formula & case & method & remark & result \\
\hline
gas-phase dissociative ionization e⁻ + GaCl2(Me-amd) → GaCl(Me-amd)⁺ + Cl + 2 e⁻ & Me-amd: N,N'-dimethylacetamidinato & B2GP-PLYP-D3(BJ)//ωB97X-D3(BJ) & not checked against measurements & minimum energy thermochemically required for the reaction at 0 K 10.51 eV \\
transfer of one hydrogen atom from Ni(CH2CHCH2)* to the surface, leaving Ni(CH2CHCH)*, on NiAl(110) (Al/Ni-terminated, 6.4 preadsorbed Al(CH3)/nm²) & 0.94 nm² cell & harmonic transition-state theory on RPBE//rev-vdW-DF2 & the layer rearranges into a higher form than its reference, and a lower one may exist & log10(k_f/s⁻¹) at 200 °C 1.8; log10(k_f/s⁻¹) at 300 °C 3.7; log10(k_f/s⁻¹) at 400 °C 5.1 \\